First-principles data

formula  symmetry  system  functional  result
rhombohedral Co$_{3}$Al$_{3}$Si  R$\bar{3}$m, rhombohedral  -  HSE06  elastic constant C$_{13}$ 90.09 GPa; elastic constant C$_{33}$ 311.2 GPa; elastic constant C$_{44}$ 90.31 GPa; maximum site-projected spin moment 0.663 Bohr magnetons; Poisson's ratio (Voigt–Reuss–Hill average) 0.258; v$_{L}$ (polycrystal) 7.418 km s⁻¹
trigonal RhTeBr  P3m1, trigonal  -  vdW-DF2  elastic constant C$_{13}$ 14.44 GPa; elastic constant C$_{33}$ 25.80 GPa; elastic constant C$_{44}$ 6.80 GPa; Poisson's ratio (Voigt–Reuss–Hill average) 0.293
tetragonal Rb$_{2}$CaF$_{2}$I$_{2}$  I4/mmm, tetragonal  -  PBEsol  elastic constant C$_{13}$ 5.88 GPa; elastic constant C$_{33}$ 26.82 GPa; elastic constant C$_{44}$ 8.09 GPa; Poisson's ratio (Voigt–Reuss–Hill average) 0.237; v$_{L}$ (polycrystal) 3.006 km s⁻¹; v$_{t}$ (polycrystal) 1.764 km s⁻¹
tetragonal ordered TiIn$_{0.5}$Ga$_{0.5}$  P4/mmm, tetragonal  -  vdW-DF2  elastic constant C$_{13}$ 57.60 GPa; elastic constant C$_{33}$ 142.2 GPa; elastic constant C$_{44}$ 60.19 GPa; Poisson's ratio (Voigt–Reuss–Hill average) 0.271; v$_{L}$ (polycrystal) 4.891 km s⁻¹; v$_{t}$ (polycrystal) 2.740 km s⁻¹
rhombohedral Na$_{4}$CdAs$_{2}$  R$\bar{3}$m, rhombohedral  -  HSE06  elastic constant C$_{13}$ 9.22 GPa; elastic constant C$_{33}$ 56.57 GPa; elastic constant C$_{44}$ 6.34 GPa; Poisson's ratio (Voigt–Reuss–Hill average) 0.277; v$_{L}$ (polycrystal) 3.598 km s⁻¹; v$_{t}$ (polycrystal) 1.998 km s⁻¹
rhombohedral NaBrI$_{6}$  R$\bar{3}$m, rhombohedral  -  PBEsol  elastic constant C$_{13}$ 12.92 GPa; elastic constant C$_{33}$ 17.38 GPa; elastic constant C$_{44}$ 13.01 GPa; Poisson's ratio (Voigt–Reuss–Hill average) 0.325; v$_{L}$ (polycrystal) 2.299 km s⁻¹; v$_{t}$ (polycrystal) 1.170 km s⁻¹
tetragonal Y$_{2}$PdMn$_{3}$Ga$_{4}$  P$\bar{4}$m2, tetragonal  -  PBEsol  elastic constant C$_{13}$ 88.09 GPa; elastic constant C$_{33}$ 137.8 GPa; elastic constant C$_{44}$ 46.05 GPa; maximum site-projected spin moment 3.255 Bohr magnetons; Poisson's ratio (Voigt–Reuss–Hill average) 0.349; v$_{L}$ (polycrystal) 4.471 km s⁻¹
tetragonal NaTl$_{2}$TaSe$_{4}$  I$\bar{4}$2m, tetragonal  -  GAM  elastic constant C$_{13}$ 9.44 GPa; elastic constant C$_{33}$ 30.21 GPa; elastic constant C$_{44}$ 3.04 GPa; Poisson's ratio (Voigt–Reuss–Hill average) 0.360; v$_{L}$ (polycrystal) 2.042 km s⁻¹; v$_{t}$ (polycrystal) 0.953 km s⁻¹
tetragonal Cd$_{2}$GeSe$_{4}$  I$\bar{4}$2m, tetragonal  -  r2SCAN  elastic constant C$_{13}$ 27.14 GPa; elastic constant C$_{33}$ 39.24 GPa; elastic constant C$_{44}$ 21.14 GPa; Poisson's ratio (Voigt–Reuss–Hill average) 0.307; v$_{L}$ (polycrystal) 3.081 km s⁻¹; v$_{t}$ (polycrystal) 1.625 km s⁻¹
rhombohedral La$_{3}$Au$_{3}$AsP$_{2}$H$_{3}$  R3, rhombohedral  -  r2SCAN  elastic constant C$_{13}$ 49.92 GPa; elastic constant C$_{33}$ 114.2 GPa; elastic constant C$_{44}$ 51.76 GPa; Poisson's ratio (Voigt–Reuss–Hill average) 0.268; v$_{L}$ (polycrystal) 4.153 km s⁻¹; v$_{t}$ (polycrystal) 2.340 km s⁻¹
tetragonal Ni$_{2}$CuSn  P4/mmm, tetragonal  on the lattice of Pd2CuSn  r2SCAN  elastic constant C$_{13}$ 43.58 GPa; elastic constant C$_{33}$ 101.8 GPa; elastic constant C$_{44}$ 35.98 GPa; maximum site-projected spin moment 0.000 Bohr magnetons; Poisson's ratio (Voigt–Reuss–Hill average) 0.270; v$_{L}$ (polycrystal) 3.646 km s⁻¹
tetragonal GaAlPSb  P$\bar{4}$m2, tetragonal  -  r2SCAN  elastic constant C$_{13}$ 48.59 GPa; elastic constant C$_{33}$ 110.3 GPa; elastic constant C$_{44}$ 51.93 GPa; Poisson's ratio (Voigt–Reuss–Hill average) 0.246; Vickers hardness predicted by an empirical model 6.345 GPa; v$_{L}$ (polycrystal) 5.430 km s⁻¹